## [NiF3(OH)(H2O)2]2− in water, S = 1 state in an octahedral environment
B3LYP-D4/C-PCM with 12 explicit outer waters results
remark: a species may have a lower form
mean Ni–F bond distance: 2.061 Å
average Ni–OH bond length: 2.051 Å
average Ni–O_w bond distance: 2.142 Å
number of H-bonds donated by the solute to the outer waters: 5
number of HOH···solute hydrogen bonds from the outer waters: 10